Simulation summary

crystal; space group; theory; elastic constant C11 [GPa]; elastic constant C12 [GPa]; elastic constant C13 [GPa]; elastic constant C33 [GPa]; elastic constant C44 [GPa]; elastic constant C14 [GPa]
rhombohedral RhHoSr3O6; R-3c; r2SCAN; 190; 77.0; 70.0; 272; 69.8; 10.9